HSE06 on r2SCAN geometries run on InGaZnO4 (amorphous, low density, 5.53 g/cm³), In atom (bonded to 5 O at 2.06 to 2.36 Å), defect-free quenched configuration #8 (remark: such values missed their lab check, which had only other elements; a learned potential made the glass) finished: ¹¹⁵In quadrupolar coupling constant C_Q = 495 MHz
HSE06 on r2SCAN geometries run on amorphous indium gallium zinc oxide with an atomic ratio of In:Ga:Zn = 3:1:1, In atom (bonded to 5 O; 2.68 Å from the defect) at interstitial H (charge -1; as H on metal; nearest metals Zn at 1.7 Å, In at 1.9 Å, Zn at 2.3 Å, In at 2.7 Å and In at 3.3 Å) (remark: such values missed their lab check, which had only other elements; a learned potential made the glass; usually not the lowest form at this charge; includes a lasting rearrangement of the glass) finished: ¹¹⁵In quadrupolar coupling constant C_Q = 163 MHz
HSE06 on r2SCAN geometries run on amorphous indium gallium zinc oxide with an atomic ratio of In:Ga:Zn = 4:1:1, In atom (neighbours O at 2.08, 2.12, 2.18, 2.20, 2.23 and 2.37 Å; nearest metal Zn at 3.15 Å; 2.9 Å from the defect) at interstitial H (charge +1; as a hydroxyl; nearest metals In at 2.4 Å, In at 2.8 Å, In at 2.8 Å, In at 2.9 Å and Ga at 3.0 Å) (remark: such values missed their lab check, which had only other elements; a learned potential made the glass) finished: ¹¹⁵In quadrupolar coupling constant C_Q = -234 MHz, ηQ = 0.78
HSE06 on r2SCAN geometries run on amorphous In-Ga oxide (In:Ga = 1:5), In atom (bonded to 5 O at 2.06 to 2.41 Å), defect-free, quenched sample 1 (remark: such values missed their lab check, which had only other elements; a learned potential made the glass; the sign means little, as η is near 1) finished: ¹¹⁵In quadrupolar coupling constant C_Q = -137 MHz
DFT-r2SCAN run on amorphous indium gallium zinc oxide with an atomic ratio of In:Ga:Zn = 2:1:1, In atom (bonded to 6 O at 2.09 to 2.29 Å), defect-free quenched configuration #3 (remark: such values missed their lab check, which had only other elements; a learned potential made the glass) finished: ¹¹⁵In quadrupolar coupling constant C_Q = -93 MHz, ηQ = 0.58
r2SCAN with semicore states run on amorphous In-Ga-Zn oxide (In:Ga:Zn = 4:2:3), In atom (bonded to 5 O at 2.06 to 2.41 Å), defect-free, quenched sample 6 (remark: such values missed their lab check, which had only other elements; a learned potential made the glass) finished: ¹¹⁵In quadrupolar coupling constant C_Q = 166 MHz
r2SCAN with semicore states run on amorphous indium gallium zinc oxide with an atomic ratio of In:Ga:Zn = 2:3:1, In atom (bonded to 6 O at 2.09 to 2.41 Å), defect-free quenched configuration #2 (remark: such values missed their lab check, which had only other elements; a learned potential made the glass) finished: ¹¹⁵In quadrupolar coupling constant C_Q = -277 MHz
LAK on r2SCAN geometries run on amorphous InGaO_x (In/Ga = 3/1), In atom (bonded to 5 O; 2.27 Å from the defect) at an O vacancy (charge +2; the missing O was bonded to 3 In and 1 Ga; nearest metals Ga at 1.9 Å, In at 2.3 Å, In at 2.5 Å, In at 2.5 Å and In at 3.4 Å) (remark: such values missed their lab check, which had only other elements; a learned potential made the glass; includes a lasting rearrangement of the glass) finished: ¹¹⁵In quadrupolar coupling constant C_Q = -373 MHz
HSE06 on r2SCAN geometries run on amorphous indium gallium zinc oxide with an atomic ratio of In:Ga:Zn = 2:1:2, In atom (bonded to 4 O; 3.49 Å from the defect) at an O vacancy (charge 0; the missing O was bonded to 1 In, 1 Ga and 1 Zn; nearest metals Ga at 1.6 Å, Zn at 1.6 Å, In at 2.0 Å, In at 3.5 Å and Ga at 3.6 Å) (remark: such values missed their lab check, which had only other elements; a learned potential made the glass) finished: ¹¹⁵In quadrupolar coupling constant C_Q = 340 MHz
LAK on r2SCAN geometries run on amorphous indium gallium zinc oxide with an atomic ratio of In:Ga:Zn = 2:2:1, In atom (bonded to 5 O and 1 H; to 5 O without the defect; 2.04 Å from the defect) at interstitial H (charge -1; as H on metal; nearest metals Ga at 1.8 Å, Zn at 1.9 Å, In at 2.0 Å, Ga at 3.3 Å and Zn at 3.7 Å) (remark: such values missed their lab check, which had only other elements; a learned potential made the glass; usually not the lowest form at this charge; the sign means little, as η is near 1) finished: ¹¹⁵In quadrupolar coupling constant C_Q = 200 MHz
DFT-r2SCAN run on amorphous indium gallium zinc oxide with an atomic ratio of In:Ga:Zn = 3:1:2, In atom (bonded to 5 O; 3.65 Å from the defect) at interstitial H (charge -1; as a hydroxyl; nearest metals Ga at 2.4 Å, In at 2.6 Å, In at 2.7 Å, Zn at 3.3 Å and In at 3.6 Å) (remark: such values missed their lab check, which had only other elements; a learned potential made the glass; it may ionize in a larger cell; metals trap two of the electrons, and in HSE06 such forms are almost never as stable as charge +1) finished: ¹¹⁵In quadrupolar coupling constant C_Q = 180 MHz, ηQ = 0.34
DFT-r2SCAN run on glassy In2O3, In atom (bonded to 5 O at 2.06 to 2.32 Å), defect-free quenched configuration #3 (remark: such values missed their lab check, which had only other elements; a learned potential made the glass) finished: ¹¹⁵In quadrupolar coupling constant C_Q = -184 MHz, ηQ = 0.60
LAK on r2SCAN geometries run on amorphous indium gallium zinc oxide with an atomic ratio of In:Ga:Zn = 5:1:6, In atom (bonded to 6 O; 2.71 Å from the defect) at interstitial H (charge +1; as a hydroxyl; nearest metals Zn at 2.3 Å, Zn at 2.5 Å, In at 2.5 Å, In at 2.7 Å and In at 2.9 Å) (remark: such values missed their lab check, which had only other elements; a learned potential made the glass) finished: ¹¹⁵In quadrupolar coupling constant C_Q = 158 MHz
DFT-r2SCAN run on amorphous indium gallium zinc oxide with an atomic ratio of In:Ga:Zn = 10:1:1, In atom (bonded to 6 O; 3.89 Å from the defect) at an O vacancy holding two H (charge +2; as one H on metal and a hydroxyl; the missing O was bonded to 3 In and 1 Zn; nearest metals In at 1.9 Å, In at 2.3 Å, Zn at 2.6 Å, In at 2.8 Å and In at 3.4 Å) (remark: such values missed their lab check, which had only other elements; a learned potential made the glass) finished: ¹¹⁵In quadrupolar coupling constant C_Q = -197 MHz, ηQ = 0.10
DFT-r2SCAN run on amorphous indium gallium zinc oxide with an atomic ratio of In:Ga:Zn = 5:1:3, In atom (with a share of the trapped electrons; neighbours O at 2.12, 2.14, 2.25 and 2.32 Å; nearest metal Zn at 2.62 Å; 3.66 Å from the defect) at interstitial H (charge -1; as a hydroxyl; nearest metals Zn at 2.4 Å, In at 2.6 Å, Zn at 2.6 Å, In at 2.7 Å and Zn at 2.9 Å) (remark: such values missed their lab check, which had only other elements; a learned potential made the glass; it may ionize in a larger cell; metals trap two of the electrons, and in HSE06 such forms are almost never as stable as charge +1; includes a lasting rearrangement of the glass) finished: ¹¹⁵In quadrupolar coupling constant C_Q = -330 MHz, ηQ = 0.29
LAK on r2SCAN geometries run on amorphous InZnO_x (In/Zn = 1/1), In atom (bonded to 6 O; 2.34 Å from the defect) at interstitial H (charge +1; as a hydroxyl; nearest metals In at 2.3 Å, Zn at 2.5 Å, In at 2.6 Å, In at 2.6 Å and In at 2.9 Å) (remark: such values missed their lab check, which had only other elements; a learned potential made the glass) finished: ¹¹⁵In quadrupolar coupling constant C_Q = -105 MHz